Simulation summary

compound	symmetry	functional	remark	result
Cs4MgGe3Cl12	R3m	r2SCAN meta-GGA	-	ε_inf 3.72
CaMgZr2N4	R-3m	r2SCAN meta-GGA	-	ρ_calc 5.09 g/cc; energy relative to competing phases 13 meV/atom; energy of cohesion 5.97 eV per atom
MgIn2Se4	P-1	r2SCAN meta-GGA	without LO-TO splitting	top zone-centre optical mode 310 cm^-1
Na3Ti2TcO9	P21/c	r2SCAN meta-GGA	-	ΔH_f -2.38 eV per atom